Computed values

## isolated system of one neutral carbon atom and one neutral bismuth atom, lowest electronic state found, relative to the separate atoms
scalar-relativistic Hartree-Fock results
remark: not checked against measurements
interatomic potential at 0.2 Å: 7902.2 eV
interatomic potential at 0.25 Å: 4940.4 eV
interatomic potential at 0.3 Å: 3242.1 eV
interatomic potential at 0.35 Å: 2200.6 eV
interatomic potential at 0.4 Å: 1550.1 eV
interatomic potential at 0.45 Å: 1125.8 eV

## isolated system of one neutral nitrogen atom and one neutral aluminum atom, lowest electronic state found, relative to the separate atoms
scalar-relativistic LDA results
remark: not checked against measurements
interatomic potential at 0.7 Å: 86.32 eV
interatomic potential at 0.8 Å: 55.14 eV
interatomic potential at 0.9 Å: 35.36 eV
interatomic potential at 1 Å: 21.39 eV
interatomic potential at 1.1 Å: 11.55 eV
interatomic potential at 1.2 Å: 5.048 eV

## isolated system of one neutral zinc atom and one neutral cadmium atom, lowest electronic state found, relative to the separate atoms
scalar-relativistic MP2 results
remark: not checked against measurements
interatomic potential at 2.6 Å: 0.205 eV
interatomic potential at 2.8 Å: 0.058 eV
interatomic potential at 3 Å: -0.012 eV

## isolated system of one neutral sulfur atom and one neutral iron atom, lowest electronic state found, relative to the separate atoms
scalar-relativistic PBE0 results
remark: not checked against measurements
interatomic potential at 1.8 Å: -2.793 eV

## isolated system of one neutral magnesium atom and one neutral hafnium atom, lowest electronic state found, relative to the separate atoms
scalar-relativistic ωB97M-V results
remark: not checked against measurements
interatomic potential at 0.25 Å: 8234.1 eV
interatomic potential at 0.3 Å: 5237.8 eV
interatomic potential at 0.35 Å: 3474.9 eV
interatomic potential at 0.4 Å: 2405.6 eV
interatomic potential at 0.45 Å: 1718.5 eV
interatomic potential at 0.5 Å: 1249.7 eV

## isolated system of one neutral lithium atom and one neutral lutetium atom, lowest electronic state found, relative to the separate atoms
scalar-relativistic r²SCAN results
remark: not checked against measurements
interatomic potential at 1.5 Å: 4.551 eV
interatomic potential at 1.6 Å: 3.190 eV
interatomic potential at 1.8 Å: 1.509 eV
interatomic potential at 2 Å: 0.560 eV
interatomic potential at 2.2 Å: 0.023 eV
interatomic potential at 2.4 Å: -0.238 eV

## an isolated pair of neutral B and Cr atoms, lowest electronic state found, relative to the separate atoms
scalar-relativistic ωB97M-V results
remark: not checked against measurements
interatomic potential at 0.1 Å: 8768.3 eV
interatomic potential at 0.125 Å: 6149.5 eV
interatomic potential at 0.15 Å: 4525.5 eV
interatomic potential at 0.2 Å: 2650.2 eV
interatomic potential at 0.25 Å: 1651.1 eV
interatomic potential at 0.3 Å: 1082.0 eV

## isolated system of one neutral fluorine atom and one neutral hafnium atom, lowest electronic state found, relative to the separate atoms
scalar-relativistic Hartree-Fock results
remark: not checked against measurements
interatomic potential at 0.5 Å: 941.4 eV
interatomic potential at 0.6 Å: 513.0 eV
interatomic potential at 0.7 Å: 285.1 eV

## isolated system of one neutral hydrogen atom and one neutral tellurium atom, lowest electronic state found, relative to the separate atoms
scalar-relativistic LDA results
remark: not checked against measurements
interatomic potential at 0.6 Å: 72.41 eV
interatomic potential at 0.7 Å: 43.98 eV
interatomic potential at 0.8 Å: 26.47 eV
interatomic potential at 0.9 Å: 15.23 eV
interatomic potential at 1 Å: 7.953 eV
interatomic potential at 1.1 Å: 3.266 eV

## an isolated pair of neutral H and N atoms, lowest electronic state found, relative to the separate atoms
scalar-relativistic Hartree-Fock results
remark: not checked against measurements
interatomic potential at 0.05 Å: 1541.7 eV
interatomic potential at 0.07 Å: 1002.0 eV
interatomic potential at 0.1 Å: 618.2 eV
interatomic potential at 0.125 Å: 449.6 eV
interatomic potential at 0.15 Å: 342.3 eV
interatomic potential at 0.2 Å: 214.5 eV

## an isolated pair of neutral He and Hf atoms, lowest electronic state found, relative to the separate atoms
scalar-relativistic LDA results
remark: not checked against measurements; lacks spin-orbit coupling, which matters here
interatomic potential at 1.2 Å: 8.067 eV
interatomic potential at 1.3 Å: 4.924 eV
interatomic potential at 1.4 Å: 2.942 eV
interatomic potential at 1.5 Å: 1.722 eV
interatomic potential at 1.6 Å: 0.994 eV
interatomic potential at 1.8 Å: 0.342 eV

## isolated system of one neutral sulfur atom and one neutral cesium atom, lowest electronic state found, relative to the separate atoms
scalar-relativistic CCSD(T) results
remark: not checked against measurements
interatomic potential at 0.4 Å: 2880.6 eV
interatomic potential at 0.45 Å: 2098.0 eV
interatomic potential at 0.5 Å: 1577.9 eV
interatomic potential at 0.6 Å: 936.5 eV
interatomic potential at 0.7 Å: 567.8 eV
interatomic potential at 0.8 Å: 365.1 eV

## isolated system of one neutral gallium atom and one neutral iodine atom, lowest electronic state found, relative to the separate atoms
scalar-relativistic ωB97M-V results
remark: not checked against measurements
interatomic potential at 1.3 Å: 49.34 eV
interatomic potential at 1.4 Å: 32.37 eV
interatomic potential at 1.5 Å: 20.85 eV
interatomic potential at 1.6 Å: 12.91 eV
interatomic potential at 1.8 Å: 3.622 eV
interatomic potential at 2 Å: -0.773 eV

## isolated system of one neutral copper atom and one neutral yttrium atom, lowest electronic state found, relative to the separate atoms
scalar-relativistic ωB97M-V results
remark: not checked against measurements
interatomic potential at 0.6 Å: 1012.8 eV
interatomic potential at 0.7 Å: 552.1 eV
interatomic potential at 0.8 Å: 312.2 eV
interatomic potential at 0.9 Å: 185.4 eV
interatomic potential at 1 Å: 114.2 eV
interatomic potential at 1.1 Å: 71.78 eV

## an isolated pair of neutral Pd and Ta atoms, lowest electronic state found, relative to the separate atoms
scalar-relativistic PBE0 results
remark: not checked against measurements
interatomic potential at 0.4 Å: 7568.0 eV
interatomic potential at 0.45 Å: 5240.5 eV
interatomic potential at 0.5 Å: 3687.1 eV
interatomic potential at 0.6 Å: 1971.1 eV
interatomic potential at 0.7 Å: 1121.8 eV
interatomic potential at 0.8 Å: 651.2 eV

## isolated system of one neutral boron atom and one neutral iodine atom, lowest electronic state found, relative to the separate atoms
scalar-relativistic MP2 results
remark: not checked against measurements
interatomic potential at 0.2 Å: 5131.7 eV
interatomic potential at 0.25 Å: 3209.9 eV
interatomic potential at 0.3 Å: 2116.5 eV
interatomic potential at 0.35 Å: 1470.5 eV
interatomic potential at 0.4 Å: 1066.9 eV
interatomic potential at 0.45 Å: 795.7 eV

## isolated system of one neutral lithium atom and one neutral osmium atom, lowest electronic state found, relative to the separate atoms
scalar-relativistic r²SCAN results
remark: not checked against measurements
interatomic potential at 0.4 Å: 710.1 eV
interatomic potential at 0.45 Å: 508.1 eV
interatomic potential at 0.5 Å: 370.2 eV
interatomic potential at 0.6 Å: 206.8 eV

## isolated system of one neutral oxygen atom and one neutral chlorine atom, lowest electronic state found, relative to the separate atoms
scalar-relativistic Hartree-Fock results
remark: not checked against measurements
interatomic potential at 0.35 Å: 911.4 eV
interatomic potential at 0.4 Å: 654.8 eV
interatomic potential at 0.45 Å: 488.4 eV
interatomic potential at 0.5 Å: 375.9 eV
interatomic potential at 0.6 Å: 228.2 eV
interatomic potential at 0.7 Å: 129.0 eV

## isolated system of one neutral potassium atom and one neutral strontium atom, lowest electronic state found, relative to the separate atoms
scalar-relativistic Hartree-Fock results
remark: not checked against measurements
interatomic potential at 3.25 Å: 0.887 eV
interatomic potential at 3.5 Å: 0.527 eV
interatomic potential at 3.75 Å: 0.286 eV
interatomic potential at 4 Å: 0.136 eV

## an isolated pair of neutral Mg atoms, lowest electronic state found, relative to the separate atoms
scalar-relativistic PBE0 results
remark: not checked against measurements
interatomic potential at 1.4 Å: 12.34 eV
interatomic potential at 1.5 Å: 9.806 eV
interatomic potential at 1.6 Å: 7.848 eV
interatomic potential at 1.8 Å: 5.047 eV
interatomic potential at 2 Å: 3.268 eV
interatomic potential at 2.2 Å: 1.900 eV

## an isolated pair of neutral Zn and Lu atoms, lowest electronic state found, relative to the separate atoms
scalar-relativistic r²SCAN results
remark: not checked against measurements
interatomic potential at 2.4 Å: 0.187 eV
interatomic potential at 2.6 Å: -0.242 eV
interatomic potential at 2.8 Å: -0.404 eV

## isolated system of one neutral manganese atom and one neutral iridium atom, lowest electronic state found, relative to the separate atoms
scalar-relativistic MP2 results
remark: not checked against measurements
interatomic potential at 0.3 Å: 10570.8 eV
interatomic potential at 0.35 Å: 7016.7 eV

## isolated system of one neutral nitrogen atom and one neutral manganese atom, lowest electronic state found, relative to the separate atoms
scalar-relativistic LDA results
remark: not checked against measurements
interatomic potential at 0.4 Å: 727.3 eV
interatomic potential at 0.45 Å: 527.0 eV
interatomic potential at 0.5 Å: 380.5 eV
interatomic potential at 0.6 Å: 196.4 eV
interatomic potential at 0.7 Å: 101.5 eV
interatomic potential at 0.8 Å: 52.87 eV

## isolated system of one neutral osmium atom and one neutral platinum atom, lowest electronic state found, relative to the separate atoms
scalar-relativistic MP2 results
remark: not checked against measurements; lacks spin-orbit coupling, which matters here; less sure, as one determinant describes the pair poorly
interatomic potential at 2 Å: -2.491 eV
interatomic potential at 2.2 Å: -3.113 eV